r2SCAN predicts that Ga substituting for In (12-fold site) in CaZnIn₅ in P4/mmm, No. 123 (1 out of 20) has a lattice constant a of 4.777 Å, a lattice constant c of 7.541 Å, a mean distance from the doped site to its 12 nearest neighbours of 3.254 Å and a change in volume per atom of -1.269 %. r2SCAN gives InSnO₂ in C2/m, No. 12 a lattice constant a of 5.676 Å, a lattice constant b of 3.276 Å, a lattice constant c of 7.040 Å, a density of 6.993 g/cm³, a mean distance to the nearest neighbour of 2.214 Å and a mean distance from Sn to its 2 nearest neighbours of 2.292 Å. r2SCAN predicts that YPd₆Sb in P4/mmm, No. 123 has a lattice constant a of 5.712 Å, a lattice constant c of 4.095 Å, a density of 10.55 g/cm³, a mean distance to the nearest neighbour of 2.840 Å and a mean distance from Sb to its 12 nearest neighbours of 2.859 Å. PBEsol gives HfIrCoAl in F4̄3m, No. 216 a lattice constant a of 6.148 Å, a density of 13.05 g/cm³, a mean distance to the nearest neighbour of 2.662 Å and a shortest distance between two atoms of 2.662 Å.